Calculated properties

When CaCe2ZrO6 in R-3 is calculated with vdW-DF-cx+U+SOC, the net moment is 0.2 μB/atom.
When TiCo4Al3 in I4/mmm is calculated with PBEsol, the net moment is 0.1 μB/atom.
We ran r2SCAN on Ni3Pb in Pm-3m (lattice fixed to that of Pt3Pb) and found that its net moment is 0.4 μB/atom.
We ran PBEsol+SOC on AgMn2GaTe4 in I-42m and found that its net moment is 0.0 μB/atom.